Calculated properties

Compound, Case, Theory, Remark, Result
pristine NiAl(110), "reaction Hf(NMe2)4 → C8H23HfN4* + H* (by C-H scission; Hf(NMe2)4 = tetrakis(dimethylamido)hafnium), 0.92 nm² periodic slab model", RPBE//r²SCAN+rVV10, r2SCAN+rVV10 missed its lab check on barriers; crowded by its periodic images, E_a from the adsorbed state 1.19 eV; saddle-point energy relative to the isolated reactants 1.70 eV
amorphous SiO2 with 4.1 Si-CH3 per nm², "etch step (*O)3Si(CH3) + HF(g) → (*O)2SiF(CH3) + *OH (HF breaking the Si-O back bond), at the Si that starts bonded to O at 1.62, O at 1.64, O at 1.67 and C at 1.85 Å, whose 1.62 Å bond breaks, 1.45 nm² cell", rev-vdW-DF2//r²SCAN+rVV10, r2SCAN+rVV10 missed its lab check on barriers; may include the release of crowding strain; one patch of a glass that a learned potential made; one site of one small amorphous model, energy barrier from the adsorbed reactants to the transition state 1.05 eV; ΔE_TS vs. isolated reactants 0.65 eV; back-reaction barrier 0.80 eV
Mo(110) (clean surface), "reaction MoCl5 → MoCl4* + Cl* at a full inhibitor layer of methanesulfonic acid (bound by MeSO3H → CH3SO3* + ½ H2; 5.9 per nm²), 1.54 nm² periodic slab model", rev-vdW-DF2//r²SCAN+rVV10, "not checked against measurements; the adsorbed precursor is ionized, so this holds only at about one per cell; the inhibitors move aside, over an unknown barrier", E_a from the adsorbed state 2.96 eV
otherwise H-covered Si(001)-2×1 with rebonded SB steps, "reaction Si(SiH3)4(g) → Si(SiH3)3* + SiH3* (dissociative adsorption) at two neighbouring rebonded atoms at a step's foot (bare Si and bare Si), 4.73 nm² cell", r²SCAN+rVV10, this method missed its lab check on barriers; a barrierless path may exist, "activation barrier from the adsorbed state 0.44 eV; energy of the transition state above the separated reactants -0.21 eV; reverse barrier height E_b,rev 2.64 eV; overall barrier height, largest energy difference between any state and a later, higher one 0.44 eV"
TiN(111) fully covered by NH groups sitting where the next N atoms would be, "reaction N-H* + RuO4 → N* and (RuO4·H)*, 0.93 nm² periodic slab model", rev-vdW-DF2//r²SCAN+rVV10, r2SCAN+rVV10 missed its lab check on barriers; a structure isn't fully relaxed; includes a rearrangement of the surface, E_a from the adsorbed state 0.53 eV
hydroxylated m-HfO2(-111) with 2.3 terminal and 2.3 bridging OH groups per nm², "reaction O-Hf(C5H5)(NMe2)2* + H2O → O-Hf(C5H5)(NMe2)(OH)* + HNMe2 (co-reactant's ligand exchange; following O-H* + HfCp(NMe2)3 → O-Hf(C5H5)(NMe2)2* + HNMe2; the grafted Hf is bonded to two O of the surface), 1.31 nm² simulation cell", ωB97M-V//r²SCAN+rVV10, r2SCAN+rVV10 missed its lab check on barriers; a higher saddle may lie on the way; the barrier may be largely the molecule's release from another site, "activation barrier from the adsorbed state 2.26 eV; energy of the transition state above the separated reactants 0.92 eV; E_b,rev referenced to the adsorbed products 0.95 eV"
"fluorinated β-Ga2O3(010), with 11.6 F per nm²", "ligand transfer F* + HCl → Cl* + HF, which hands Cl to a top Ga atom (originally bonded to 3 F and 2 O), 1.37 nm² cell", RPBE//r²SCAN+rVV10, "r2SCAN+rVV10 missed its lab check on barriers; a higher saddle may lie on the way; the saddle covers only a later part of the step; the saddle may be that of another motion; the surface is metastable, as it has a lower form", "E_TS − E_IS 0.15 eV; ΔE_TS (relative to the separated reactants) -0.02 eV; overall activation energy with desorption included, taken as the largest climb from any state to a later one 0.49 eV"
H-terminated Ge(001)-(2×1) except at the reaction site, "reaction SiH4(g) → SiH3* + H* (dissociative adsorption) at the two atoms of one dimer (bare Ge and bare Ge), 2.56 nm² simulation cell", RPBE//r²SCAN+rVV10, r2SCAN+rVV10 missed its lab check on barriers, "activation barrier from the adsorbed state 0.52 eV; energy of the transition state above the separated reactants 0.72 eV; reverse barrier height E_b,rev 1.70 eV; overall barrier height, largest energy difference between any state and a later, higher one 0.72 eV"
hydrogenated amorphous silicon carbonitride (SiCN:H) with 39% H (modelled as Si36N22C28H54), "reaction Si-H + CH3OH → Si-OCH3 + H2 of one molecule with one Si-H bond, at the bond with the lowest transition state found", r²SCAN on r²SCAN+rVV10 geometries, "barely checked against measurements; the glass is a bond-switching model; probably about 0.2 eV too low, to judge by coupled cluster on molecules", activation energy relative to the molecule's lowest-energy state next to the bond 1.53 eV
2×1 reconstruction of the Si0.5Ge0.5 (100) surface terminated with one hydrogen per dimerized atom, "reaction Ge-H* + HfCl4 → Ge-Cl* + HfHCl3, 1.22 nm² periodic slab model", r²SCAN+rVV10, this method missed its lab check on barriers; one random arrangement of the alloy, E_a from the adsorbed state 1.21 eV; saddle-point energy relative to the isolated reactants 0.70 eV
a-Ta2O5 slab with 4.7 surface OH per nm², "reaction O-H* + RuCpEt(CO)2 → O-RuEt(CO)2* + CpH (RuCpEt(CO)2 = dicarbonyl(cyclopentadienyl)(ethyl)ruthenium), 1.27 nm² periodic slab model", optB88-vdW//r²SCAN+rVV10, r2SCAN+rVV10 missed its lab check on barriers; one patch of a glass that a learned potential made; the slab has a lower form, E_a from the adsorbed state 1.45 eV; saddle-point energy relative to the isolated reactants 0.14 eV
"Cu2O(100) with bridging OH at an areal density of 5.6/nm², standing in for copper's native oxide", "reaction Ru(tmm)(CO)3 → C7H5O3Ru* + H* (by C-H scission; Ru(tmm)(CO)3 = tricarbonyl(trimethylenemethane)ruthenium), 1.43 nm² periodic slab model", rev-vdW-DF2//r²SCAN+rVV10, r2SCAN+rVV10 missed its lab check on barriers; a lower path may exist, E_a from the adsorbed state 1.54 eV; saddle-point energy relative to the isolated reactants 0.98 eV
Co(0001) with 1 ML of H in fcc hollow sites, "reaction BuSH → SH* + C4H9* (BuSH = butanethiol), 0.84 nm² periodic slab model", optB88-vdW//r²SCAN+rVV10, r2SCAN+rVV10 missed its lab check on barriers, E_a from the adsorbed state 1.97 eV; saddle-point energy relative to the isolated reactants 1.29 eV
hydroxylated (110) face of rutile SnO2 with 4.7 terminal OH and 4.7 bridging OH per nm², "reaction O-H* + InCl3 → O-InCl2* + HCl (first ligand exchange), 1.29 nm² simulation cell", ωB97M-V//r²SCAN+rVV10, r2SCAN+rVV10 missed its lab check on barriers; other bonds change too; sensitive to the slab's thickness, "activation barrier from the adsorbed state 1.21 eV; energy of the transition state above the separated reactants -0.65 eV; E_b,rev referenced to the adsorbed products 0.23 eV; overall reaction barrier, maximum energy rise from any state to a subsequent state, including product desorption 1.23 eV"
amorphous InGaZnO4 with an areal OH density of 6.9 groups/nm², "reaction O-H* + Hf(NMe2)4 → O-Hf(NMe2)3* + HNMe2 (first ligand exchange), 1.16 nm² simulation cell", r²SCAN+rVV10, this method missed its lab check on barriers; a barrierless path may exist; a higher saddle may lie on the way; a lower path may exist; a more strongly bound state lies off this path; one patch of a glass that a learned potential made, activation barrier from the adsorbed state 0.71 eV
Cu(111) (clean surface), "reaction Zr(NMe2)4 → Zr(NMe2)3* + NMe2* (Zr(NMe2)4 = tetrakis(dimethylamido)zirconium), 0.88 nm² periodic slab model", r²SCAN+rVV10, this method missed its lab check on barriers; crowded by its periodic images, E_a from the adsorbed state 0.57 eV; saddle-point energy relative to the isolated reactants -1.50 eV
"bare tetragonal SrTiO3(001), SrO-ended", "etch step Br2(g) → Br (on 1 O and 2 Sr) + Br (on 2 Sr) (Br2 breaking its Br-Br bond), 1.21 nm² cell", rev-vdW-DF2//r²SCAN+rVV10, not checked against measurements, "E_TS − E_IS 0.01 eV; ΔE_TS (relative to the separated reactants) -1.61 eV; transition-state energy relative to the final state, E_TS − E_FS 0.05 eV; maximum energy climb along the reaction path, from any state to a later one 0.01 eV"
stepped H-terminated 4H-SiC(000-1) surface with bilayer-high steps, "reaction Cl(g) + H* → HCl(g) (abstraction by a radical) at a surface Si atom at a step's edge, 2.62 nm² simulation cell", rev-vdW-DF2//r²SCAN+rVV10, r2SCAN+rVV10 missed its lab check on barriers; a barrierless path may exist; a carrier lies partly on the slab's underside; no saddle was found; the surface has already gained unpaired spins, activation barrier from the adsorbed state 0.55 eV
a-Si3N4 surface bearing 4.3 NH2 groups and 4.3 NH groups per nm², "reaction CF3COOH → O2CCF3* + H* (opening one of the surface's Si-N bonds), 1.16 nm² periodic slab model", optB88-vdW//r²SCAN+rVV10, r2SCAN+rVV10 missed its lab check on barriers; its edge-sharing tetrahedra may be unusually reactive; one patch of a glass that a learned potential made; the slab has a lower form, E_a from the adsorbed state 0.03 eV; saddle-point energy relative to the isolated reactants -0.95 eV; max ΔE‡ from a minimum on the path 0.47 eV
borosilicate glass with a 4:15 molar ratio of boron to silicon (model composition Si30B8O72), "reaction B-O + NH3 → B-NH2 + H-O of one molecule with one B-O bond, for the bond that gave the lowest TS in the search", rev-vdW-DF2 on r²SCAN+rVV10 geometries, "barely checked against measurements; the glass is a bond-switching model; probably about 0.2 eV too low, to judge by coupled cluster on molecules", activation energy relative to the molecule's lowest-energy state next to the bond 1.32 eV
adsorbate-free α-MoO3(010), "ligand transfer O* + COCl2 → O-COCl* + Cl*, which hands Cl to a top Mo atom (originally bonded to 6 O), in-plane supercell area: 1.29 nm2", r²SCAN+rVV10, not checked against measurements; the slab may be too thin, "intrinsic activation energy (relative to the adsorbed reactant) 1.71 eV; ΔE_TS (relative to the separated reactants) 1.35 eV; transition-state energy relative to the final state, E_TS − E_FS 1.05 eV; maximum energy climb along the reaction path, from any state to a later one 1.71 eV"
W(110) (clean surface), "reaction Hf(NMe2)4 → C8H23HfN4* + H* (by C-H scission; Hf(NMe2)4 = tetrakis(dimethylamido)hafnium) at a full inhibitor layer of methanesulfonic acid (bound by MeSO3H → CH3SO3* + ½ H2; 6.1 per nm²), less one molecule per cell,, 1.48 nm² periodic slab model", rev-vdW-DF2//r²SCAN+rVV10, "not checked against measurements; a lower path may exist; an unconfirmed saddle; its electronic state is in doubt; the inhibitors move aside, over an unknown barrier", E_a from the adsorbed state 1.81 eV
bare Ru(0001), "reaction toluidine → C7H8N* + H* (by C-H scission; toluidine = p-toluidine), 1.01 nm² cell", rev-vdW-DF2//r²SCAN+rVV10, r2SCAN+rVV10 missed its lab check on barriers, E_a from the adsorbed state 0.79 eV; saddle-point energy relative to the isolated reactants -2.35 eV
H-terminated GaN(0001) apart from the reaction site, "reaction GaCl(g) + NH2* → NH(GaHCl)* (insertion in a surface bond) at a surface Ga atom, θ_H = 0.75 ML, neighbouring Ga site occupied by H, cell area 1.05 nm²", r²SCAN+rVV10, not checked against measurements; the surface rearranged as it relaxed, "activation barrier from the adsorbed state 2.95 eV; energy of the transition state above the separated reactants 0.76 eV; reverse barrier height E_b,rev 1.78 eV"
clean (0001) face of α-phase Al2O3, "etch step *OH + *OH → *O + H2O(g) (H2O forming from OH and a neighbouring OH; once the site has reacted with 2 HBr), lateral cell size: 1.37 nm²", HSE06-D3(BJ)//r²SCAN+rVV10, not checked against measurements; the initial surface may have a lower form, "activation energy 1.52 eV; effective barrier (largest energy rise from an earlier to a later state along the pathway, including desorption) 2.82 eV"
"hydroxylated monoclinic ZrO2(-111), with 4.5 bridging OH per nm²", "reaction O-H* + SiH2(NEt2)2 → O-SiH2(NEt2)* + HNEt2 (first ligand exchange), 1.33 nm² cell", RPBE//r²SCAN+rVV10, r2SCAN+rVV10 missed its lab check on barriers; a higher saddle may lie on the way, "activation barrier from the adsorbed state 0.27 eV; energy of the transition state above the separated reactants 1.05 eV; overall reaction barrier, maximum energy rise from any state to a subsequent state, including product desorption 1.05 eV"
(110) facet of MgF2, "ligand transfer F* + HCl → Cl* + HF, which hands Cl to a top Mg atom (originally bonded to 5 F), in-plane supercell area: 1.58 nm2", HSE06-D3(BJ)//r²SCAN+rVV10, r2SCAN+rVV10 missed its lab check on barriers; no saddle was found; the ligand ends on another atom, intrinsic activation energy (relative to the adsorbed reactant) 1.06 eV
(111) surface of platinum carrying 0.9 Br per nm² on the terrace, "etch step *PtBr + *Br → PtBr2(g) (the Pt is an adatom, and takes Br from the terrace), in-plane supercell area: 1.07 nm2", RPBE//r²SCAN+rVV10, not checked against measurements; a higher saddle may lie on the way; its electronic state is in doubt, activation energy 0.12 eV; reverse barrier height referenced to the adsorbed products 0.40 eV